DFT results

Mg2Cd3SeTe4(11-20) slab [R3m], 6.8 Å film
functional: r2SCAN meta-GGA
surface energy: 0.3 J/m2

In2GeTe [I-42d], Sb_{Ge} defect, 1 in 8
functional: r2SCAN meta-GGA
lattice constant a: 6.448 Å
lattice constant c: 12.88 Å
mean distance from the doped site to its 4 nearest neighbours: 2.835 Å
change in volume per atom: 2.161 %

cadmium mercury sulfide (CdHg2S3) [Cmc21]
functional: DFT-LDA
volume: 25 Å³/atom

Ni5GeSi [P4/mmm]
functional: DFT-LDA
density of states within about 0.4 eV of the Fermi level: 0.465 states/eV per atom